Calculated properties

| compound | space group | system | functional | density of states within about 0.4 eV of the Fermi energy [states/eV per atom] |
|---|---|---|---|---|
| Hf2TiN3 | P21/m, No. 11 | substitutional O impurity at the N site (next to 5 Hf and 1 Ti), on 1 of 12 sublattice sites | PBEsol | 0.358 |
| Al4Zr2C5 | R-3m, No. 166 | - | HSE06 | 0.111 |
| Ti2InN | R-3m, No. 166 | - | r2SCAN+SOC | 0.557 |
| Zr5P2Se4 | C2/m | - | r2SCAN+SOC | 0.326 |
| Sc3Pd2NiSn3 | P-62m, No. 189 | neutral Sc interstitial, supercell of 27 atoms | PBEsol | 0.488 |
| IrAg2Zn5 | C2/m | neutral Ag-on-Ir antisite, 32-atom cell | PBEsol | 0.290 |
| LaZnSi | P-6m2, No. 187 | substitutional Au impurity at the Zn site, on 1 of 8 sublattice sites | HSE06 | 0.499 |
| YRuRh2C | P4/mmm | neutral Ru-on-Rh antisite, 30-atom cell | PBEsol | 0.522 |